{"formula": "tetragonal (P42/nmc) Hf0.5Zr0.5O2 with Zn on 3.12% of the cation sites and compensating vacancies on 1.56% of the O sites", "case": "clamped to the polar phase's (001) plane at +2% biaxial strain, in its own lowest orientation, one quasi-random Zr16Hf15ZnO63 cell", "xc": "r²SCAN+rVV10", "remark": "the tetragonal cell is distorted, and is tetragonal only on average", "average Bader charge of Zn [e]": 1.34, "average Bader charge of Hf [e]": 2.73, "average Bader charge of Zr [e]": 2.69, "average Bader charge of O [e]": -1.35}
{"formula": "amorphous Si3N4 with 4.3 NH2 and 4.3 NH per nm²", "case": "reaction N-H* + HfCl4 → N-HfCl3* + HCl (first ligand exchange), 1.16 nm² cell", "xc": "transition-state theory on r²SCAN+rVV10", "remark": "this method missed its lab check on barriers; a lower path may exist; its edge-sharing tetrahedra may be unusually reactive; one patch of a glass that a learned potential made; the products lie above the transition state", "log10 of the surface reaction rate constant in s⁻¹, starting from the adsorbed state, at 100 °C": -1.2, "log10 of the surface reaction rate constant in s⁻¹, starting from the adsorbed state, at 200 °C": 1.9, "log10 of the surface reaction rate constant in s⁻¹, starting from the adsorbed state, at 300 °C": 4.0, "log10 of the surface reaction rate constant in s⁻¹, starting from the adsorbed state, at 400 °C": 5.4}
{"formula": "the aqueous cleavage of the Si-Si bond of Si(SiH3)F2-SiH3 (a cluster model of silicon) by HF2⁻", "case": "3 further explicit waters, etchant at 1 mol/L, associative path", "xc": "ωB97M-V/SMD//B3LYP-D4", "remark": "this method missed its lab check", "gas-phase electronic contribution to the activation free energy at 25 °C [kJ mol⁻¹]": 109.2, "ΔΔG‡_solv (continuum model, 25 °C) [kJ mol⁻¹]": -61.7, "contribution of the zero-point energy change to the free energy of activation at 25 °C [kJ mol⁻¹]": 2.1, "thermal enthalpy contribution to the Gibbs free energy of activation at 25 °C [kJ mol⁻¹]": -4.7, "entropy term (-TΔS) of the free energy barrier at 25 °C [kJ mol⁻¹]": 11.4}
{"formula": "amorphous Si₂N₂O network", "case": "reaction Si-O + HCl → Si-Cl + H-O of one molecule with one Si-O bond, at a typical Si–O–Si linkage of 135°, breaking bond 1.63 Å, target Si bonded to 2 O and 2 N, leaving O to 2 Si", "xc": "PBE0-D3(BJ) on r²SCAN+rVV10 geometries", "remark": "the same calculation in r2SCAN+rVV10 missed its lab check on reaction energies; a learned potential made the glass; the molecule splits at another bond first", "reaction energy ΔE referenced to the isolated molecule and the bare glass, negative if favorable [eV]": 1.40}
{"formula": "silicon (Si)", "case": "Yᵢ, charge +1, spin 1, about C3v symmetry, nucleus: Si with 4 Si at 2.34 to 2.54 Å and 1 Y at 2.82 Å, 2.82 Å from the atom with the most spin, mean of 3 alike", "xc": "DFT-HSE06", "remark": "the ground state is unsure; the isotropic part lacks core polarization", "²⁹Si Fermi contact term [MHz]": 2.07, "²⁹Si anisotropic hyperfine parameter b (with A∥ = a + 2b) [MHz]": -1.97}
{"formula": "Ta(NtBu)(NEt2)3 adsorbed on hydroxylated monoclinic ZrO2(-111), with 4.5 bridging OH per nm²", "case": "undissociated, 0.56 molecules/nm²", "xc": "r²SCAN+rVV10", "E_def,surf [eV]": 0.23, "distortion energy of the adsorbate, E_dist,ads [eV]": 0.13, "interaction energy of the deformed adsorbate and surface [eV]": -1.85, "change in nonlocal dispersion energy on adsorption [eV]": -1.10}
{"formula": "amorphous Al2O3 with 7.2 F per nm²", "case": "ligand transfer F* + BCl3 → Cl* + BFCl2, which hands Cl to a top Al atom (originally bonded to 2 O and 2 F), 1.11 nm² cell", "xc": "r²SCAN+rVV10", "remark": "one patch of a glass that a learned potential made; the surface is metastable, as it has a lower form", "zero-point correction to the activation barrier from the adsorbed state [eV]": -0.02, "ΔZPE of the transition state relative to the separated reactants [eV]": 0.00, "zero-point correction to the adsorption energy before reaction [eV]": 0.03, "difference in zero-point vibrational energy between the separated products and the separated reactants [eV]": 0.01}
{"formula": "cyclo[C(C(CH)(CH₂))CH(O)CHC(C)CHCH]* → cyclo[C(C(C)(CH₂))CH(O)CHC(C)CHCH]* + H* on Ru(0001)", "xc": "optB88-vdW//rev-vdW-DF2", "remark": "not checked against measurements", "ΔE of reaction with adsorbates at infinite separation [eV]": -0.21}
{"formula": "single gas-phase pair of neutral Al and Os atoms", "case": "lowest state found, a positive value means Os is the positive end of the dipole", "xc": "scalar-relativistic r²SCAN", "dipole moment μ at an interatomic distance of 0.6 Å [D]": 2.24, "dipole moment μ at an interatomic distance of 0.7 Å [D]": 1.31, "dipole moment μ at an interatomic distance of 0.8 Å [D]": 0.63, "dipole moment μ at an interatomic distance of 0.9 Å [D]": 0.80, "dipole moment μ at an interatomic distance of 1 Å [D]": 1.21, "dipole moment μ at an interatomic distance of 1.1 Å [D]": 1.56}
{"formula": "gas-phase negative ion formation via e⁻ + GeH₂ → GeH + H⁻", "xc": "CCSD(T)//ωB97X-D3(BJ)", "remark": "not checked against measurements", "thermochemical reaction threshold ΔE(0 K) [eV]": 2.20}
{"formula": "a-Si:H (10% H, H₁₂Si₁₀₈ cell)", "case": "one HF molecule, passing through one cell's bottleneck, a ring of 10 Si, centre 2.08 Å from the closest atom of the undisturbed matrix, closest approach of H to Si 2.29 Å", "xc": "transition-state theory on r²SCAN+rVV10", "remark": "not checked against measurements; a learned potential made the glass; for the intact gas, which may also react with the glass; uncertain by an order of magnitude or more; a real film may be far more permeable", "base-10 logarithm of the gas permeability of that cell in mol/(m·s·Pa) at 25 °C in the dilute limit": -71.4, "base-10 logarithm of the gas permeability of that cell in mol/(m·s·Pa) at 200 °C in the dilute limit": -50.7, "base-10 logarithm of the gas permeability of that cell in mol/(m·s·Pa) at 400 °C in the dilute limit": -40.2}
{"formula": "the reaction AlI2* + CuI* → AlI3* + Cu* on Al-terminated θ-CuAl2(001)", "xc": "r²SCAN+rVV10//rev-vdW-DF2", "remark": "the same calculation in rev-vdW-DF2 missed its lab check; the saddle is only one stage's, and another may be higher; DFT didn't follow the whole path", "activation energy E_a (reference: reactants adsorbed separately) [eV]": 0.64}